First-principles data

an O vacancy near the interface of orthorhombic HfO2(100) on amorphous SiO2, 0.3 Å into the orthorhombic HfO2 from interface 1; TASK (remark: one site in one model; includes a wider rearrangement of the stack; the same calculation in HSE06 missed its lab check); transition level above valence band of orthorhombic HfO2 (+2/0): 3.66 eV
H atom in an interstitial position near the boundary between orthorhombic HfO2(100) and amorphous Al2O3, 6.3 Å from interface 2 on the orthorhombic HfO2 side, q = +1: bonded to 1 O, q = -1: bonded to 2 Hf; HSE06 (remark: one site in one model; a metastable level; the H stays a proton, with its electrons on the stack's own atoms; this method missed its lab check); transition level above valence band of orthorhombic HfO2 (0/-1): 2.37 eV; transition level below conduction band of orthorhombic HfO2 (0/-1): 3.66 eV; transition level above valence band of amorphous Al2O3 (0/-1): 1.80 eV; transition level below conduction band of amorphous Al2O3 (0/-1): 3.64 eV